Task: estimate the r2SCAN on HSE06 geometries result for the point defect Co(Ga) in zinc-blende gallium arsenide (charge -1, spin 3/2, about Td symmetry, nucleus: Ga with 4 As at 2.45 to 2.46 Å, 8.01 Å from the atom with the most spin, mean of 12 alike).
Answer: Voronoi spin population of the atom 0.003 electrons

Q: What does r2SCAN on HSE06 geometries give for the point defect Y(Hf) in HZO (Pc, No. 7) (polar orthorhombic phase, Hf and Zr in alternate (001) planes, charge +1, spin 1, about C1 symmetry, nucleus: Hf with 7 O at 2.01 to 2.20 Å, 2.2 Å from the atom with the most spin) (remark: a lower, rearranged state exists; the defect's images may have set the spin's place)?
A: The Voronoi spin population of the atom is -0.021 electrons.

Task: estimate the PBEsol on HSE06 geometries result for Li(i)-In(Hf) in monoclinic hafnium oxide (charge +1, spin 1/2, about C1 symmetry, nucleus: Hf with 7 O at 2.07 to 2.19 Å, 2.16 Å from the atom with the most spin).
Answer: Voronoi spin population of the atom -0.011 electrons

Task: estimate the r2SCAN on HSE06 geometries result for B on Si's site next to Si on Hf's site in HfSiO4 (I41/amd) (charge -2, spin 1/2, about Cs symmetry, nucleus: Hf with 8 O at 2.10 to 2.32 Å, 3.34 Å from the atom with the most spin, mean of 2 alike).
Answer: Voronoi spin population of the atom 0.003 electrons

Q: What does DD-PBE0 on HSE06 geometries give for the point defect Cr(Si) in sinoite (disilicon dinitride oxide) (charge 0, spin 1, about C1 symmetry, nucleus: Si with 1 O at 1.62 Å and 3 N at 1.72 Å, 3.06 Å from the atom with the most spin)?
A: The Voronoi spin population of the atom is 0.007 electrons.

Q: What does DFT-HSE06 give for Ga on Si's site next to Ga on Si's site in α-quartz SiO2 (P3221) (charge -1, spin 1/2, about C1 symmetry, nucleus: Si with 4 O at 1.58 to 1.63 Å, 3.62 Å from the atom with the most spin)?
A: The Voronoi spin population of the atom is 0.000 electrons.

Q: What does r2SCAN on HSE06 geometries give for Mg on Si's site next to Sc on Si's site in 4H-SiC (P63mc) (4H polytype, charge -1, spin 1, on the hexagonal site of Si and the quasi-cubic site of Si, about C1 symmetry, nucleus: Si with 4 C at 1.80 to 1.89 Å, 1.8 Å from the atom with the most spin) (remark: the ground state is unsure)?
A: The Voronoi spin population of the atom is 0.002 electrons.

Task: estimate the PBEsol on HSE06 geometries result for Mg on Al's site next to interstitial Cu in α-Al2O3 (R-3c) (charge +1, spin 1/2, about C1 symmetry, nucleus: Cu with 6 O at 1.94 to 2.09 Å, 1 Mg at 2.20 Å and 1 Al at 2.26 Å, part of the defect and with the most spin).
Answer: Voronoi spin population of the atom 0.568 electrons

Task: estimate the DFT-HSE06 result for In(Sn)-F(O) in rutile tin dioxide (charge +1, spin 1/2, about Cs symmetry, nucleus: Sn with 6 O at 2.01 to 2.18 Å, 2.18 Å from the atom with the most spin).
Answer: Voronoi spin population of the atom -0.006 electrons, s-orbital spin population in the atom's PAW sphere -0.003 electrons, p contribution to the site's PAW-sphere spin magnetisation -0.006 electrons, d-projected spin magnetization within the atom's PAW sphere -0.003 electrons and f-projected spin magnetization within the atom's PAW sphere 0.001 electrons

Q: What does DD-PBE0 on HSE06 geometries give for W on Ga's site in zinc-blende GaP (F-43m) (charge +1, spin 1, about Td symmetry, nucleus: Ga with 4 P at 2.35 to 2.40 Å, 3.89 Å from the atom with the most spin, mean of 12 alike)?
A: The Voronoi spin population of the atom is 0.025 electrons.

Task: estimate the DD-PBE0 on HSE06 geometries result for the point defect Mn(i) in zinc-blende SiGe (F-43m, No. 216) (an ordered alloy, charge 0, spin 3/2, about C3v symmetry, nucleus: Mn with 4 Si at 2.43 to 2.53 Å and 6 Ge at 2.77 to 2.86 Å, part of the defect and with the most spin) (remark: the ground state is unsure).
Answer: Voronoi spin population of the atom 3.156 electrons

Q: What does PBEsol on HSE06 geometries give for V(P)-N(P) in zinc-blende indium phosphide (F-43m, No. 216) (charge 0, spin 1/2, about C1 symmetry, nucleus: In with 3 P at 2.58 to 2.66 Å and 1 In at 3.24 Å, 4.24 Å from the atom with the most spin) (remark: this charge is never the stable one)?
A: The Voronoi spin population of the atom is 0.061 electrons.

Task: estimate the r2SCAN on HSE06 geometries result for Co(i)-In(Si) in diamond cubic silicon (Fd-3m, No. 227) (charge 0, spin 1, about C3v symmetry, nucleus: Si with 4 Si at 2.34 to 2.37 Å, 4.53 Å from the atom with the most spin, mean of 6 alike).
Answer: Voronoi spin population of the atom 0.010 electrons

Task: estimate the PBEsol on HSE06 geometries result for Hf(Zr)-Ge(Zr) in m-zirconia (charge -1, spin 1/2, about C1 symmetry, nucleus: Hf with 7 O at 2.04 to 2.27 Å, part of the defect, 3.06 Å from the atom with the most spin) (remark: this charge is never the stable one).
Answer: Voronoi spin population of the atom 0.002 electrons

Q: What does DD-PBE0 on HSE06 geometries give for the point defect Ag(Ga) in hexagonal gallium nitride (charge +1, spin 3/2, about C3v symmetry, nucleus: Ag with 4 N at 2.14 Å, part of the defect and with the most spin)?
A: The Voronoi spin population of the atom is 0.552 electrons.

Q: What does DFT-HSE06 give for V(N)-Si(Al) in wurtzite aluminum nitride (P6_3mc, No. 186) (charge +1, spin 1/2, about Cs symmetry, nucleus: Si with 3 N at 1.79 to 1.80 Å, part of the defect and with the most spin)?
A: The Voronoi spin population of the atom is 0.344 electrons, the s-orbital spin population in the atom's PAW sphere is 0.074 electrons, the p contribution to the site's PAW-sphere spin magnetisation is 0.114 electrons and the d-projected spin magnetization within the atom's PAW sphere is 0.004 electrons.

Task: estimate the r2SCAN on HSE06 geometries result for Sn(Zn)-Ag(Zn) in wurtzite zinc oxide (P6_3mc, No. 186) (charge +2, spin 1/2, about C1 symmetry, nucleus: Ag with 4 O at 2.03 to 2.51 Å, part of the defect and with the most spin).
Answer: Voronoi spin population of the atom 0.352 electrons

Q: What does PBEsol on HSE06 geometries give for V(Ge)-Ga(Ge) in α-germanium (at the measured lattice, charge 0, spin 1/2, about Cs symmetry, nucleus: Ge with 3 Ge at 2.47 to 2.48 Å, with the most spin) (remark: sensitive to the k-mesh)?
A: The Voronoi spin population of the atom is 0.203 electrons.

Q: What does PBEsol on HSE06 geometries give for Zr(La)-N(O) in A-type lanthanum oxide (charge +1, spin 1/2, on the O site with 6 La at a mean 2.73 Å, about C1 symmetry, nucleus: La with 6 O at 2.36 to 2.76 Å and 1 N at 2.81 Å, 2.81 Å from the atom with the most spin) (remark: this charge is never the stable one)?
A: The Voronoi spin population of the atom is 0.014 electrons.

Q: What does r2SCAN on HSE06 geometries give for V(Mg)-Ti(Mg) in magnesium oxide (Fm-3m, No. 225) (charge +2, spin 1, about C2v symmetry, nucleus: Ti with 6 O at 1.88 to 2.10 Å, part of the defect, 4.58 Å from the atom with the most spin) (remark: HSE06, which gave the structure, may spread the hole too far)?
A: The Voronoi spin population of the atom is -0.002 electrons.

Task: estimate the r2SCAN on HSE06 geometries result for Cl on O's site in cubic Y2O3 (Ia-3) (charge -1, spin 1, about C1 symmetry, nucleus: Y with 6 O at 2.23 to 2.38 Å, 3.47 Å from the atom with the most spin).
Answer: Voronoi spin population of the atom 0.114 electrons

Task: estimate the DFT-HSE06 result for Cr on B's site in BN (F-43m) (charge 0, spin 3/2, about C2v symmetry, nucleus: B with 4 N at 1.53 to 1.58 Å, 2.66 Å from the atom with the most spin, mean of 4 alike).
Answer: Voronoi spin population of the atom 0.017 electrons, s-orbital spin population in the atom's PAW sphere 0.004 electrons and p contribution to the site's PAW-sphere spin magnetisation 0.008 electrons

Q: What does DD-PBE0 on HSE06 geometries give for N(O)-F(O) in zirconium silicate (I4_1/amd, No. 141) (charge +1, spin 1/2, about Cs symmetry, nucleus: Si with 3 O at 1.62 to 1.63 Å and 1 N at 1.74 Å, 1.74 Å from the atom with the most spin)?
A: The Voronoi spin population of the atom is 0.014 electrons.

Task: estimate the DFT-HSE06 result for Si(C)-S(C) in carbon (Fd-3m, No. 227) (charge -1, spin 1/2, about Cs symmetry, nucleus: Si with 3 C at 1.72 to 1.73 Å and 1 S at 1.93 Å, part of the defect, 2.73 Å from the atom with the most spin).
Answer: Voronoi spin population of the atom 0.012 electrons, s-orbital spin population in the atom's PAW sphere 0.003 electrons, p contribution to the site's PAW-sphere spin magnetisation -0.001 electrons and d-projected spin magnetization within the atom's PAW sphere 0.005 electrons